DFT results

| crystal | space group | system | functional | remark | result |
|---|---|---|---|---|---|
| Ca2LaRuO6 | R-3 | Co substituting for Ru, 1 in 4 | r2SCAN | - | cell parameter a 5.899 Å; unit cell dimension c 13.76 Å; ⟨d⟩ from the doped site to its 6 NNs 1.892 Å; per-atom volume change ΔV/V0 -1.751 % |
| CoAg2Al2 intermetallic | R3m, No. 160 | copper replacing cobalt, 1 in 7 | r2SCAN | - | cell parameter a 2.835 Å; unit cell dimension c 32.81 Å; ⟨d⟩ from the doped site to its 12 NNs 2.766 Å; per-atom volume change ΔV/V0 0.466 % |
| titanium cobalt germanide TiCoGe | P31m, No. 157 | molybdenum replacing germanium (next to 3 Co and 6 Ti), 1 in 9 | PBEsol | - | ΔE_sub 2.95 eV |
| (10-11) aluminium diboride surface | P6/mmm, No. 191 | 10.2 Å film | LDA | doubtful: it includes the strain energy of another functional's geometry | γ_surf 1.85 J m-2 |
| In4As3Sb | I-42m, No. 121 | neutral antimony vacancy, 32-atom cell, from the pure elements | MACE-MPA-0 (machine-learned potential) | - | energy of formation 1.70 eV |
| PtAg8 intermetallic | I4/mmm, No. 139 | (001) facet, 6.0 Å film | r2SCAN | - | γ_surf 1.13 J m-2 |
| ZrTiCoNiGe2 | Pm, No. 6 | - | LDA | doubtful: it includes the strain energy of another functional's geometry | formation enthalpy -0.76 eV per atom |
| Y2ZnAl intermetallic | Fm-3m, No. 225 | - | HSE06 | doubtful: it includes the strain energy of another functional's geometry | formation enthalpy -0.47 eV per atom |
| magnesium tin oxide MgSn3O4 | C2/m, No. 12 | two-dimensional crystal, 2 layers | HSE06+D3 | - | IP 5.03 eV |
| potassium gold copper arsenide K4AuCuAs2 | C2/m, No. 12 | - | AM05+U | - | atomic volume 28.5 Å3/atom |
| Pt2Cu2Al intermetallic | R-3m, No. 166 | neutral copper vacancy, 35-atom cell, from the pure elements | rev-vdW-DF2 | doubtful: it includes the strain energy of another functional's geometry | energy of formation 1.11 eV |
| MnNi3 intermetallic | I4/mmm, No. 139 | (100) facet, 5.2 Å film | r2SCAN | not the ground state | D(E) averaged from about 0.2 eV below to about 0.2 eV above EF 0.791 states/eV per atom; spin polarisation of the electronic states near the Fermi level -58.79 %; maximum local spin moment 3.986 μB |